Calculations on the gas-phase ion-pair formation e⁻ + MoCl5(NMe3) → MoCl4(NMe3)⁺ + Cl⁻ + e⁻ with ωB97M-V//ωB97X-D3(BJ) (remark: not checked against measurements) yield a thermodynamic threshold (T = 0 K) of 6.13 eV.

Calculations on the gas-phase dissociative electron attachment e⁻ + Zn(allyl)Cl → Zn(allyl) + Cl⁻ with r2SCAN-D4//ωB97X-D3(BJ) (remark: not checked against measurements) yield a thermodynamic threshold (T = 0 K) of 0.91 eV.

With ωB97M-V//ωB97X-D3(BJ), we obtain for the gas-phase dissociative ionization e⁻ + W(CO)(N2) → W(N2)⁺ + CO + 2 e⁻ (remark: not checked against measurements; a ground state's spin is unsure) a thermodynamic threshold (T = 0 K) of 8.05 eV.

Calculations on the gas-phase dissociative ionization e⁻ + WO2(NH2) → WO2⁺ + NH2 + 2 e⁻ with r2SCAN-D4//ωB97X-D3(BJ) (remark: not checked against measurements) yield a thermodynamic threshold (T = 0 K) of 13.31 eV.

Calculations on the gas-phase dissociative ionization e⁻ + C2H5 → CH3CH⁺ (rearranged) + H + 2 e⁻ (parent molecule: ethyl radical) with PBE0-D3(BJ)//ωB97X-D3(BJ) (remark: not checked against measurements) yield a thermodynamic threshold (T = 0 K) of 11.87 eV.

Calculations on the gas-phase electron-impact dissociative ionization e + FeBr₂(CO) → FeBr(CO)⁺ + Br + 2e with ωB97M-V//ωB97X-D3(BJ) (remark: not checked against measurements) yield a thermodynamic threshold (T = 0 K) of 11.03 eV.

With ωB97M-V//ωB97X-D3(BJ), we obtain for the gas-phase dissociative ionization e⁻ + n-C4F9 → n-C3F7 + CF2⁺ + 2 e⁻ (parent molecule: nonafluorobutyl radical) (remark: not checked against measurements) a thermodynamic threshold (T = 0 K) of 13.54 eV.

With CCSD(T)//ωB97X-D3(BJ), we obtain for the gas-phase ion-pair formation e⁻ + SnMe → Sn⁺ + CH3⁻ + e⁻ (remark: not checked against measurements) a thermodynamic threshold (T = 0 K) of 9.30 eV.

Calculations on the gas-phase ion-pair formation e⁻ + SiF3(NHMe) → SiF2(NHMe)⁺ + F⁻ + e⁻ with PBE0-D3(BJ)//ωB97X-D3(BJ) (remark: not checked against measurements) yield a thermodynamic threshold (T = 0 K) of 10.90 eV.

With CCSD(T)//ωB97X-D3(BJ), we obtain for dissociative electron attachment to gas-phase HOI yielding IO⁻ + H (remark: not checked against measurements) a thermodynamic threshold (T = 0 K) of 1.76 eV.

With r2SCAN-D4//ωB97X-D3(BJ), we obtain for the dissociative attachment process e + CoH(CO)₃ → H⁻ + Co(CO)₃ in the gas phase (remark: not checked against measurements; the double hybrid and the other functionals disagree) a thermodynamic threshold (T = 0 K) of 1.69 eV.

Calculations on the dissociative attachment process e + OsO₂Cl₂ → O⁻ + OsOCl₂ in the gas phase with r2SCAN-D4//ωB97X-D3(BJ) (remark: not checked against measurements) yield a thermodynamic threshold (T = 0 K) of 3.66 eV.